monoclinic hafnium oxide (P21/c), tantalum interstitial, μ_tot(q = 0) = 1 μB, μ_tot(q = -1) = 0 μB | HSE (remark: the host also self-traps holes; such values missed their lab check) | free-to-bound emission linewidth at 0 K (hole capture in charge state -1): 0.42 eV